transition-state theory on PBEsol with r2SCAN+rVV10's prefactor predicts that a single Mo adatom on Cu(100) with Si in a quarter of its top layer (remark: not checked against measurements; the adatom is metastable, as it's lower once it enters or rearranges the surface; functionals disagree on its spin; the added element's arrangement is assumed; the prefactor is assumed, and may be tenfold off) has a site-exchange rate per path with a top-layer atom, 25 °C of 3.6e+10 s⁻¹ and a site-exchange rate per path with a top-layer atom, 100 °C of 9.1e+10 s⁻¹.